Calculated properties

## monoclinic ZrO$_{2}$(010) slab contacted on both sides by TiN(001), with a surplus of 5.5 O atoms nm⁻², added Y atom (bonded to 7 O at 2.14 to 2.48 Å; 2.9 Å into the monoclinic ZrO2(010) from the electrode's outer plane) at Y on Zr's site (2.9 Å into the monoclinic ZrO2(010) from the electrode's outer plane) in a stack
r2SCAN ΔSCF results
remark: atoms' shifts narrowly missed their lab check; one small model of the interface; the oxide's binding energies are probably too high
difference of the Y 3d binding energy from that of gaseous YF3 (the solid's counted from the Fermi level, and the gas's from the vacuum level): -8.76 eV